First-principles data

Sc2ZrIn (I4/mmm); DFT-PBEsol; bulk modulus: 78 GPa
PdGaO₂ (P6₃/mmc, No. 194); SevenNet-0 (machine-learned potential); bulk modulus: 170 GPa
TaNb2Si6 (C222); DFT-r2SCAN; bulk modulus: 188 GPa
Ba5Cr5O14 (P-3m1); DFT-PBEsol (remark: not the ground state); bulk modulus: 111 GPa
Cs2CuAgO2 (Fmmm); DFT-HSE06; bulk modulus: 24 GPa
BaSrPt2Al12 (I4/mmm); PET-MAD-S 1.6 (machine-learned potential); bulk modulus: 77 GPa
MgNi2In (P63/mmc); PET-OMat-S (machine-learned potential); bulk modulus: 101 GPa
Zr₂Nb₂Fe₄AsP₃ (Pm, No. 6); PET-OMat-S (machine-learned potential); bulk modulus: 208 GPa
Sc₈In₂AlGa (Imm2, No. 44); MACE-MPA-0 (machine-learned potential); bulk modulus: 68 GPa
Ba₂ThCu₂Se₅ (C2/m, No. 12); SevenNet-0 (machine-learned potential); bulk modulus: 37 GPa
TaNb₄Mn₅ (P4/mmm, No. 123); PET-OMat-S (machine-learned potential); bulk modulus: 212 GPa
BaAs₂P (C2/m, No. 12); DFT-PBEsol; bulk modulus: 43 GPa
BaFeRhP₂ (I4̄m2, No. 119); DFT-HSE06; bulk modulus: 99 GPa
CuSbSe (Pnma, No. 62); DFT-PBEsol; bulk modulus: 60 GPa
CoTeBr (R3m, No. 160); r2SCAN+rVV10; bulk modulus: 34 GPa
VZn₂Ga (P4/mmm, No. 123); PET-OMat-S (machine-learned potential); bulk modulus: 113 GPa
FeCo₄Ni₈ (C2/m, No. 12); PET-OMat-S (machine-learned potential); bulk modulus: 182 GPa
CaLaYAg (P4mm); DFT-PBEsol; bulk modulus: 34 GPa
Sr₂CaAu (Pnma, No. 62); PET-OMAD-S (machine-learned potential); bulk modulus: 22 GPa
HfTiCrIr (I4/mmm); DFT-r2SCAN (remark: doubtful); bulk modulus: 171 GPa
MgZnGe₂P₄ (I4̄, No. 82); PET-OMat-S (machine-learned potential); bulk modulus: 68 GPa
LaBiO2Se (P21/m); SevenNet-l3i5 (machine-learned potential); bulk modulus: 69 GPa
InCrO₃ (R3̄, No. 148); DFT-PBEsol; bulk modulus: 193 GPa
Y₆RhZn₅ (Cmmm, No. 65); MACE-MPA-0 (machine-learned potential); bulk modulus: 63 GPa